Simulation summary

Co3O4(110) (Fd-3m) deposited on BaSnO3(110) (Pm-3m), coincidence cell 2 by r²SCAN+rVV10 → work of separation 2.78 J/m², shortest distance across 1.89 Å, interface dipole 0.426 eV
LaRh(010) (Cmcm) deposited on CaMg2Bi2(0001) (P-3m1) by r²SCAN+rVV10 → shortest distance across 2.75 Å, interface dipole -0.530 eV
CoF2(100) (P42/mnm) on Cu3TaSe4(110) (P-43m) by r²SCAN+rVV10 with HSE06 band edges → valence offset (film less substrate) -1.99 eV, conduction offset (film less substrate) 0.580 eV
R-3m HgIn(01-12) on R-3c MgCO3(10-14) by r²SCAN+rVV10 with HSE06 band edges (remark: this method failed a lab check: a barrier's change between two metals on one substrate) → electron barrier 2.30 eV, hole barrier 4.85 eV
TiAl(001) (P4/mmm) deposited on MgGeAs2(110) (I-42d) by r²SCAN+rVV10 → shortest distance across 2.47 Å, interface dipole 0.230 eV
a-ScO1.29N0.14 deposited on 4H-SiC by r²SCAN with hybrid band edges (remark: a learned potential made the glass) → hole barrier 1.50 eV
Sn(100)/SiO2(100) (rutile type) stack by r²SCAN+rVV10 → spacing 3.22 Å
Ag(110) (Fm-3m) deposited on HfO2(100) (P42/nmc), coincidence cell 2 by r²SCAN+rVV10 → shortest distance across 2.38 Å, interface dipole 0.728 eV